{"formula": "Ag₂CsSbSe₄", "sg": "I222", "xc": "r²SCAN+rVV10", "volume [Å³ per atom]": 31.2}
{"formula": "PuSc₂Na₃Se₆", "sg": "C2/m", "xc": "r²SCAN shifted to the HSE06 gap", "refractive index at 589 nm (nearly perpendicular to the ab plane)": 2.29, "refractive index at 589 nm (at 3° from a)": 2.56, "refractive index at 589 nm (along b)": 2.57}
{"formula": "LaTiRh2Al", "sg": "I-4m2", "xc": "DFT (r2SCAN)", "formation energy [eV per atom]": -0.83}
{"formula": "CuFe₄Zr", "sg": "F4̄3m", "xc": "DFT (r2SCAN)", "plasma frequency [eV]": 3.27, "rms Fermi velocity [×10⁵ m/s]": 3.76, "resistivity times mean free path [×10⁻¹⁶ Ω m²]": 20.2, "spin polarisation of current [%]": 46}